Simulation summary

- fergusonite YNbO4 in C2/c, Zn substituting for Nb, 1 in 4: PBEsol+U net magnetic moment of the simulation cell (spin only) 3 μB, highest spin magnetic moment among all atomic sites 0.672 μB
- LiNbO3-type ZnTiO₃ in #161, Cr dopant on a Ti site, 1 in 8: r2SCAN net magnetic moment of the simulation cell (spin only) 2 μB, highest spin magnetic moment among all atomic sites 1.754 μB
- RbAlS₂ in #40, P dopant on a S site (5-fold site), 1 in 16: r2SCAN+D3(BJ) net magnetic moment of the simulation cell (spin only) 1 μB, highest spin magnetic moment among all atomic sites 0.445 μB
- Ra2MgF6 in I4/mmm, neutral Ra vacancy, 45-atom cell: LDA net magnetic moment of the simulation cell (spin only) 2 μB, highest spin magnetic moment among all atomic sites 0.240 μB
- CrAl8 in I4/mmm, neutral Cr-on-Al antisite (next to 11 Al and 1 Cr), 27-atom cell: r2SCAN (remark: doubtful) net magnetic moment of the simulation cell (spin only) 11.46 μB
- Bi₂Ti₄O₁₁ in #12, vanadium dopant on a Ti site (site 2 of 2), 1 in 8: LDA+U net magnetic moment of the simulation cell (spin only) 1 μB, highest spin magnetic moment among all atomic sites 0.951 μB
- Ba₂H₃Br in #164, S dopant on a Br site, 1 in 9: EV93 (remark: doubtful: the k-mesh, or the interpolation on it, may be too coarse) net magnetic moment of the simulation cell (spin only) 0.490 μB, highest spin magnetic moment among all atomic sites 0.024 μB
- NbCl₃Br in #12, neutral Cl vacancy (2-fold site), 30-atom cell: r2SCAN+rVV10 net magnetic moment of the simulation cell (spin only) 1 μB, highest spin magnetic moment among all atomic sites 0.150 μB
- SrY₂Te₄ in #63, Bi dopant on a Te site (next to 4 Y), 1 in 16: r2SCAN net magnetic moment of the simulation cell (spin only) 0.999 μB, highest spin magnetic moment among all atomic sites 0.306 μB
- LiHfPtAl in #216, Cd dopant on an Al site, 1 in 8: LDA (remark: doubtful: the moment doesn't fit the electron count, so bands are partly filled on this k-mesh) net magnetic moment of the simulation cell (spin only) 0.513 μB, highest spin magnetic moment among all atomic sites 0.042 μB
- AgC₄N₃ in #46, Ge dopant on a N site (site 1 of 2), 1 in 12: r2SCAN+D3(BJ) net magnetic moment of the simulation cell (spin only) 1 μB, highest spin magnetic moment among all atomic sites 0.069 μB
- Sn₄PtS₁₀ in #164, neutral Sn vacancy (site 1 of 2), 45-atom cell: r2SCAN+D3(BJ) (remark: doubtful: the moment doesn't fit the electron count, so bands are partly filled on this k-mesh) net magnetic moment of the simulation cell (spin only) 0.875 μB, highest spin magnetic moment among all atomic sites 0.263 μB
- MoIn₂SbO₈ in #65, neutral O vacancy (next to 2 In and 1 Sb), 24-atom cell: r2SCAN+D3(BJ) (remark: not the ground state) net magnetic moment of the simulation cell (spin only) 2 μB, highest spin magnetic moment among all atomic sites 0.559 μB
- TiPbO₄ in #109, neutral Ti vacancy, 24-atom cell: r2SCAN+rVV10 (remark: doubtful: the cell's symmetry or starting geometry may have kept it from a lower structure) net magnetic moment of the simulation cell (spin only) 4 μB
- Bi₂Se₂ClI in #156, Te dopant on an I site, 1 in 4: mTASK net magnetic moment of the simulation cell (spin only) 1.001 μB, highest spin magnetic moment among all atomic sites 0.267 μB
- MgCrF6 in R-3, In substituting for Cr, 1 in 4: r2SCAN net magnetic moment of the simulation cell (spin only) 5 μB, highest spin magnetic moment among all atomic sites 1.495 μB